Simulation summary

1. monoclinic nickel thiogallate in #5, temperature: 300 K: r2SCAN lattice thermal conductivity 3.9 W/(m K), isotopically pure lattice thermal conductivity 4.0 W/(m K), lattice thermal conductivity in 100 nm grains 2.6 W/(m K), lattice thermal diffusivity 2.2 mm²/s, isochoric heat capacity 1.80 MJ/(m³ K), heat capacity weighted anharmonic linewidth percent of frequency 1.4
2. Al2TeS2 in I41md, at 600 K: r²SCAN+rVV10 lattice thermal conductivity 2.5 W/(m K), isotopically pure lattice thermal conductivity 2.5 W/(m K), lattice thermal conductivity in 100 nm grains 1.5 W/(m K), lattice thermal diffusivity 1.6 mm²/s, isochoric heat capacity 1.58 MJ/(m³ K), heat capacity weighted anharmonic linewidth percent of frequency 2.4
3. β-trilithium arsenate, temperature: 300 K: r2SCAN lattice thermal conductivity 16 W/(m K), isotopically pure lattice thermal conductivity 16 W/(m K), lattice thermal conductivity in 100 nm grains 9.5 W/(m K), lattice thermal diffusivity 5.6 mm²/s, isochoric heat capacity 2.78 MJ/(m³ K), heat capacity weighted anharmonic linewidth percent of frequency 1.1
4. orthorhombic BaCaPb in #62, temperature: 300 K: r2SCAN lattice thermal conductivity (a) 1.5 W/(m K), lattice thermal conductivity (b) 2.1 W/(m K), lattice thermal conductivity (c) 1.6 W/(m K)
5. tetragonal CuCrTeO6 in #102, temperature: 600 K: r2SCAN lattice thermal conductivity 5.7 W/(m K), isotopically pure lattice thermal conductivity 5.8 W/(m K), lattice thermal conductivity in 100 nm grains 4.6 W/(m K), lattice thermal diffusivity 1.6 mm²/s, isochoric heat capacity 3.69 MJ/(m³ K), heat capacity weighted anharmonic linewidth percent of frequency 3.0
6. CdCl2-type cobalt dichloride, temperature: 300 K: r²SCAN+U+rVV10 lattice thermal conductivity 5.9 W/(m K), isotopically pure lattice thermal conductivity 5.9 W/(m K), lattice thermal conductivity in 100 nm grains 4.4 W/(m K), lattice thermal diffusivity 3.2 mm²/s, isochoric heat capacity 1.85 MJ/(m³ K), heat capacity weighted anharmonic linewidth percent of frequency 3.1
7. orthorhombic Cu2ZnSiTe2Se2 in #42, temperature: 600 K: r2SCAN lattice thermal conductivity 2.4 W/(m K), isotopically pure lattice thermal conductivity 2.5 W/(m K), lattice thermal conductivity in 100 nm grains 1.5 W/(m K), lattice thermal diffusivity 1.4 mm²/s, isochoric heat capacity 1.71 MJ/(m³ K), heat capacity weighted anharmonic linewidth percent of frequency 5.0
8. tetragonal BeCdSn2As4 in #121, temperature: 300 K: r²SCAN+rVV10 lattice thermal conductivity (a) 15 W/(m K), lattice thermal conductivity (b) 15 W/(m K), lattice thermal conductivity (c) 12 W/(m K)
9. rhombohedral GeNb2O6 in #160, temperature: 300 K: r2SCAN lattice thermal conductivity 2.0 W/(m K), isotopically pure lattice thermal conductivity 2.1 W/(m K), lattice thermal conductivity in 100 nm grains 1.6 W/(m K), lattice thermal diffusivity 0.86 mm²/s, isochoric heat capacity 2.37 MJ/(m³ K), heat capacity weighted anharmonic linewidth percent of frequency 5.8
10. X2-yttrium monosilicate in #15, temperature: 600 K: r2SCAN lattice thermal conductivity 2.2 W/(m K), isotopically pure lattice thermal conductivity 2.2 W/(m K), lattice thermal conductivity in 100 nm grains 1.9 W/(m K), lattice thermal diffusivity 0.78 mm²/s, isochoric heat capacity 2.78 MJ/(m³ K), heat capacity weighted anharmonic linewidth percent of frequency 3.8
11. monoclinic SrBiCuSe3 in #11, temperature: 300 K: r²SCAN+rVV10 lattice thermal conductivity 1.1 W/(m K), isotopically pure lattice thermal conductivity 1.1 W/(m K), lattice thermal conductivity in 100 nm grains 0.85 W/(m K), lattice thermal diffusivity 0.68 mm²/s, isochoric heat capacity 1.55 MJ/(m³ K), heat capacity weighted anharmonic linewidth percent of frequency 7.7
12. Cu2ScCrO4 in P-3m1, at 600 K: r²SCAN+U lattice thermal conductivity (a) 12 W/(m K), lattice thermal conductivity (b) 12 W/(m K), lattice thermal conductivity (c) 18 W/(m K)